NpBiRb2O6 in #225 by r²SCAN → mean atoms-in-molecules (AIM) charge on Rb 0.86 e, mean atoms-in-molecules (AIM) charge on Bi 2.04 e, mean atoms-in-molecules (AIM) charge on Np 2.90 e, mean atoms-in-molecules (AIM) charge on O -1.11 e
Pt4MgBa2Sb3 in #115 by r²SCAN → mean atoms-in-molecules (AIM) charge on Ba 1.29 e, mean atoms-in-molecules (AIM) charge on Mg 1.53 e, mean atoms-in-molecules (AIM) charge on Pt -1.22 e, mean atoms-in-molecules (AIM) charge on Sb 0.25 e
C16H14N4O5 in #2 by r2SCAN+rVV10 → mean atoms-in-molecules (AIM) charge on C 0.33 e, mean atoms-in-molecules (AIM) charge on H 0.31 e, mean atoms-in-molecules (AIM) charge on O -1.25 e, mean atoms-in-molecules (AIM) charge on N -0.82 e
Au2Ag2Cu7 in #2 by r²SCAN → mean atoms-in-molecules (AIM) charge on Cu 0.14 e, mean atoms-in-molecules (AIM) charge on Ag 0.00 e, mean atoms-in-molecules (AIM) charge on Au -0.50 e
Zn7PdY2 in #115 by r²SCAN → mean atoms-in-molecules (AIM) charge on Y 1.72 e, mean atoms-in-molecules (AIM) charge on Pd -0.90 e, mean atoms-in-molecules (AIM) charge on Zn -0.36 e
VAgK2Se4 in #70 by r2SCAN+rVV10 → mean atoms-in-molecules (AIM) charge on K 0.83 e, mean atoms-in-molecules (AIM) charge on Ag 0.23 e, mean atoms-in-molecules (AIM) charge on V 1.41 e, mean atoms-in-molecules (AIM) charge on Se -0.82 e
Au2ScCa in #123 by r²SCAN → mean atoms-in-molecules (AIM) charge on Ca 1.38 e, mean atoms-in-molecules (AIM) charge on Sc 1.66 e, mean atoms-in-molecules (AIM) charge on Au -1.52 e
WNaRbS4 in #11 by r2SCAN+rVV10 → mean atoms-in-molecules (AIM) charge on Rb 0.85 e, mean atoms-in-molecules (AIM) charge on Na 0.88 e, mean atoms-in-molecules (AIM) charge on W 1.81 e, mean atoms-in-molecules (AIM) charge on S -0.89 e
Mg6PtSn2 in Immm by r²SCAN → mean atoms-in-molecules (AIM) charge on Mg 1.49 e, mean atoms-in-molecules (AIM) charge on Pt -3.59 e, mean atoms-in-molecules (AIM) charge on Sn -2.68 e
NbI3 in #12 by r2SCAN+rVV10 → mean atoms-in-molecules (AIM) charge on Nb 1.39 e, mean atoms-in-molecules (AIM) charge on I -0.46 e
Sn3InBa4 in #25 by r²SCAN → mean atoms-in-molecules (AIM) charge on Ba 1.19 e, mean atoms-in-molecules (AIM) charge on In -1.02 e, mean atoms-in-molecules (AIM) charge on Sn -1.25 e
K2CsO in #2 by r2SCAN+rVV10 → mean atoms-in-molecules (AIM) charge on Cs 0.55 e, mean atoms-in-molecules (AIM) charge on K 0.64 e, mean atoms-in-molecules (AIM) charge on O -1.49 e
Hf4InAlN2 in P-6m2 by r²SCAN → mean atoms-in-molecules (AIM) charge on Hf 1.44 e, mean atoms-in-molecules (AIM) charge on In -0.90 e, mean atoms-in-molecules (AIM) charge on Al -0.89 e, mean atoms-in-molecules (AIM) charge on N -2.00 e
Ir3NiLa2Sb4 in #115 by r²SCAN → mean atoms-in-molecules (AIM) charge on La 1.61 e, mean atoms-in-molecules (AIM) charge on Ni -0.23 e, mean atoms-in-molecules (AIM) charge on Ir -1.26 e, mean atoms-in-molecules (AIM) charge on Sb 0.20 e
Rh6ZnAl5 in Cmmm by r²SCAN → mean atoms-in-molecules (AIM) charge on Rh -1.81 e, mean atoms-in-molecules (AIM) charge on Zn 0.46 e, mean atoms-in-molecules (AIM) charge on Al 2.08 e
ErTb2Li3Se6 in #12 by r²SCAN → mean atoms-in-molecules (AIM) charge on Li 0.91 e, mean atoms-in-molecules (AIM) charge on Tb 1.88 e, mean atoms-in-molecules (AIM) charge on Er 1.90 e, mean atoms-in-molecules (AIM) charge on Se -1.40 e